Computed values

formula & symmetry & system & theory & remark & result \\
\hline
amorphous HfO2 & - & reaction Hf-O + H2 → Hf-H + H-O of one molecule with one Hf-O bond, at one 2.35 Å bond picked for a low transition state, with the attacked Hf bonded to 6 O, and the leaving O to 3 Hf at angles of 101° and 139° to the bond, in the product & r²SCAN+rVV10 & a learned potential made the glass; other bonds change too & Bader charge of the attacked Hf 2.57 e; Bader charge of the leaving O -1.32 e; Bader charge of the molecule's attacking H -0.55 e; Bader charge of the transferred H 0.64 e \\
pair of hydrogen atoms in a single oxygen vacancy in a-InGaZnO$_4$ at a low density of 5.24 g/cm³ & - & E$_F$ = E$_C$, with ½O$_2$ and ½H$_2$ as reference states & HSE06 hybrid DFT & a learned potential made the glass; not checked against measurements & standard deviation over sites of the formation energy (charge +2) 0.25 eV; standard deviation over sites of the formation energy (charge 0) 0.30 eV \\
bare (001)-oriented monoclinic WO$_3$ surface & - & ordered monolayer of the carboxylic acid C7H6O2 (R-COOH → RCOO* + H*, R = phenyl, H* on a surface anion), packing density 3.69 molecules/nm², 2 per supercell & optB88-vdW on rev-vdW-DF2 geometries & not checked against measurements; protons moved, so the layer isn't quite the equation's product & reaction energy per molecule (from the uncoated surface and the gas, negative if favourable) -1.77 eV \\
perovskite SrTiO3 with 1 Ba for Sr in 4 formula units & - & (110) film at +2% biaxial strain, space group Pm, pseudocubic axes a ≤ b & DFT (PBEsol) & not checked against measurements; for one orientation of the dopants; omits the quantum motion that keeps real SrTiO3 non-polar; includes local shifts around the defects & mean polar displacement of Ti along a 0.081 Å; mean polar displacement of Ti along b 0.081 Å; mean polar displacement of Ti along c 0.131 Å \\
gaseous FeH(CO) & - & name: carbonylhydridoiron & binary-encounter-Bethe (BEB) theory on Hartree-Fock orbitals with an ωB97M-V threshold & not checked against measurements; Hartree-Fock's electronic state may differ from DFT's & total electron-impact ionization cross section at 70 eV 6.18 Å²; total electron-impact ionization cross section at 100 eV 6.22 Å²; total electron-impact ionization cross section at 200 eV 5.34 Å²; total electron-impact ionization cross section at 500 eV 3.43 Å²; total electron-impact ionization cross section at 1000 eV 2.17 Å² \\
the aqueous cleavage of the P-O bond of PH(O)(OCH2CH3)-OCH2CH3 by acid hydrolysis with H3O⁺ & - & 3 further explicit waters, etchant at 1 mol/L, an alternative to the lowest path found, direct path with no adduct & r²SCAN-D4/SMD//B3LYP-D4 & this method missed its lab check; a structure keeps a stray imaginary mode; probably too high, as the hydronium must stay beside the bond & Gibbs energy barrier at 25 °C (largest rise from the reactants or any minimum reached first) 120.3 kJ/mol \\
NiAl & Pm-3m & Ag solute, rich conditions defined by equilibrium with the elemental solids or by vacancy formation energies falling to zero, other intermetallic or compound phases disregarded & PBEsol on r²SCAN geometries & the same calculation in r2SCAN missed its lab check & equilibrium activation energy of diffusion by Al vacancies, from its most stable site (Ni-rich) 3.01 eV; equilibrium activation energy of diffusion by Al vacancies, from its most stable site (Al-rich) 5.09 eV \\
wet-etch step in which HF in water breaks the In-P bond of the InP cluster model In(OH)$_2$(H$_2$O)-PH$_2$ & - & microsolvated by 3 extra waters, 1 mol/L etchant, metal binds the entering ligand first & r²SCAN-D4/SMD//B3LYP-D4 & this method missed its lab check; includes the metal's uptake of water; the metal may hold too few waters & Gibbs energy of the reactant complex relative to the separated reactants (25 °C) -30.2 kJ/mol; Gibbs energy of the first transition state relative to the separated reactants (H transfer, 25 °C) 34.6 kJ/mol; Gibbs energy of the first intermediate relative to the separated reactants (with the bond whole and no new group other than water on the metal, 25 °C) 0.6 kJ/mol; Gibbs energy of the second intermediate relative to the separated reactants (with the bond whole and a new group other than water on the metal, 25 °C) -10.2 kJ/mol; Gibbs energy of the third transition state relative to the separated reactants (In-P breaks, 25 °C) 3.8 kJ/mol; Gibbs energy of the product complex relative to the separated reactants (25 °C) -1.2 kJ/mol \\
gaseous TiO(OH)⁺ & - & singlet, cation of: hydroxooxotitanium & ωB97X-D3(BJ) & - & shortest Ti-O distance (center to ligand) 1.553 Å; longest Ti-O distance (center to ligand) 1.742 Å; O-Ti-O angle 110 degrees \\
monolayer of SnS$_2$ stacked on an identically oriented HfS$_2$ monolayer in the AbC AbC arrangement & - & site order bottom to top, uppercase = anion, coherently strained layers & rev-vdW-DF2 with spin-orbit coupling & not checked against measurements & valence band maximum relative to the vacuum above (at Γ) -6.562 eV; share of the valence band maximum on layer 1 from the bottom 99 %; share of the valence band maximum on layer 2 from the bottom 1 %; conduction band minimum relative to the vacuum above (at M) -5.508 eV; share of the conduction band minimum on layer 1 from the bottom 55 %; share of the conduction band minimum on layer 2 from the bottom 45 % \\
an isolated pair of neutral Te and La atoms & - & lowest electronic state found, relative to the separate atoms & scalar-relativistic Hartree-Fock & not checked against measurements & interaction energy (2.4 Å apart) -0.952 eV \\
zinc-blende-type Zn$_{0.67}$Mg$_{0.33}$O alloyed with Sn, with cation-site fractions of 2.08% Sn and 2.08% compensating vacancies & - & no applied stress, one SQS realization with cell contents Zn$_{30}$Mg$_{16}$SnO$_{48}$ & r²SCAN+rVV10 & not checked against measurements & energy relative to the wurtzite phase 40.7 meV per formula unit \\